Simulation summary

Compound  Case  Method  Remark  Principal ⁵³Cr hyperfine value (smallest in size) [MHz]  Principal ⁵³Cr hyperfine value (middle in size) [MHz]  Principal ⁵³Cr hyperfine value (largest in size) [MHz]  Core-polarization part of the isotropic ⁵³Cr hyperfine coupling [MHz]
antiferrodistortive TiSrO<sub>3</sub>  chromium atom occupying a titanium lattice site, charge -1, spin 3/2, about C1 symmetry, nucleus: Cr with 6 O at 1.97 to 1.99 Å, part of the defect and with the most spin  HSE06  transition-metal guests' couplings missed their lab check; some of the distortion may be the host's own; its structure isn't quite that of the measured centre; the orbital term is left out, and may be large  30.4  30.5  30.5  53.5